Computed values

Calculations on the formation of Rh(N(CH3)2)(CO)2 and Al(N(CH3)2)2Cl from RhCl(CO)2 and Al(N(CH3)2)3 via gas-phase ligand exchange with collision-limit rate theory on PBE0-D3(BJ)//ωB97X-D3(BJ) (remark: not checked against measurements; no saddle was found, and the real rate may be far lower; the pair may be trapped as a complex) yield an upper bound on log10(k∞/cm³ molecule⁻¹ s⁻¹) at 100 °C of -9.6, an upper bound on log10(k∞/cm³ molecule⁻¹ s⁻¹) at 200 °C of -9.6, an upper bound on log10(k∞/cm³ molecule⁻¹ s⁻¹) at 300 °C of -9.5 and an upper bound on log10(k∞/cm³ molecule⁻¹ s⁻¹) at 400 °C of -9.5.